Computed values

DFT (r2SCAN) run on Fe2IrSi (F-43m) finished: plasma frequency = 5.06 eV, rms Fermi velocity ⟨v_F²⟩^(1/2) = 5.45 ×10⁵ m/s, product of electrical resistivity ρ and carrier mean free path λ = 13.0 ×10⁻¹⁶ Ω m², transport spin polarization P_t = 86 %
r²SCAN+rVV10 run on CuInSn2Se5 (Cmc21) finished: plasma frequency = 1.76 eV, rms Fermi velocity ⟨v_F²⟩^(1/2) = 2.79 ×10⁵ m/s, product of electrical resistivity ρ and carrier mean free path λ = 51.7 ×10⁻¹⁶ Ω m², minimum plasma frequency = 0.48 eV, maximum plasma frequency = 2.89 eV, electrical resistivity times electron mean free path (ρ·λ) for transport along the best axis = 20.5 ×10⁻¹⁶ Ω m²
DFT (r2SCAN) run on tetragonal LaPd₂SnSb (P4/nmm, no. 129) finished: plasma frequency = 4.40 eV, rms Fermi velocity ⟨v_F²⟩^(1/2) = 6.46 ×10⁵ m/s, product of electrical resistivity ρ and carrier mean free path λ = 17.5 ×10⁻¹⁶ Ω m², minimum plasma frequency = 3.66 eV, maximum plasma frequency = 4.73 eV, electrical resistivity times electron mean free path (ρ·λ) for transport along the best axis = 15.1 ×10⁻¹⁶ Ω m²
DFT (r2SCAN) run on tetragonal Y₄Mg₃Co (P4/mmm, no. 123) finished: plasma frequency = 3.09 eV, rms Fermi velocity ⟨v_F²⟩^(1/2) = 3.69 ×10⁵ m/s, product of electrical resistivity ρ and carrier mean free path λ = 21.7 ×10⁻¹⁶ Ω m², minimum plasma frequency = 2.30 eV, maximum plasma frequency = 3.41 eV, electrical resistivity times electron mean free path (ρ·λ) for transport along the best axis = 18.6 ×10⁻¹⁶ Ω m²
r²SCAN+U run on triclinic SrCa₇Mn₇TiO₂₃ (P1, no. 1) finished: plasma frequency = 1.68 eV, rms Fermi velocity ⟨v_F²⟩^(1/2) = 3.88 ×10⁵ m/s, product of electrical resistivity ρ and carrier mean free path λ = 72.0 ×10⁻¹⁶ Ω m², minimum plasma frequency = 1.46 eV, maximum plasma frequency = 1.90 eV, electrical resistivity times electron mean free path (ρ·λ) for transport along the best axis = 58.8 ×10⁻¹⁶ Ω m²
r²SCAN+rVV10 run on monoclinic Co₂SeS (P2, no. 3) finished: plasma frequency = 1.86 eV, rms Fermi velocity ⟨v_F²⟩^(1/2) = 2.25 ×10⁵ m/s, product of electrical resistivity ρ and carrier mean free path λ = 32.9 ×10⁻¹⁶ Ω m², minimum plasma frequency = 1.35 eV, maximum plasma frequency = 2.21 eV, electrical resistivity times electron mean free path (ρ·λ) for transport along the best axis = 23.6 ×10⁻¹⁶ Ω m²
DFT (r2SCAN) run on cubic NbIr₇ (Fm3̄m, no. 225) finished: plasma frequency = 7.11 eV, rms Fermi velocity ⟨v_F²⟩^(1/2) = 5.93 ×10⁵ m/s, product of electrical resistivity ρ and carrier mean free path λ = 6.73 ×10⁻¹⁶ Ω m²
DFT (r2SCAN) run on orthorhombic Ca₂Si₃ (Cmcm, no. 63) finished: plasma frequency = 3.60 eV, rms Fermi velocity ⟨v_F²⟩^(1/2) = 5.11 ×10⁵ m/s, product of electrical resistivity ρ and carrier mean free path λ = 20.9 ×10⁻¹⁶ Ω m², minimum plasma frequency = 1.97 eV, maximum plasma frequency = 5.38 eV, electrical resistivity times electron mean free path (ρ·λ) for transport along the best axis = 9.71 ×10⁻¹⁶ Ω m²